Calculated properties

We ran DFT-r2SCAN on the GaN/amorphous Si<sub>0.8</sub>Sr<sub>0.2</sub>O<sub>1.8</sub> interface (remark: a learned potential made the glass) and found that its insulator density is 2.600 g/cm³ and its insulator's optical permittivity is 2.250.

When Se_As substitutional defect at the interface between Au(001) and GaAs(001) (0.78×10¹⁴ per cm²) is calculated with DFT-r2SCAN (remark: the reference site may not be converged; an idealized interface; this method failed its lab check on Si and Ge), the segregation energy (from the interior of GaAs) is -0.76 eV.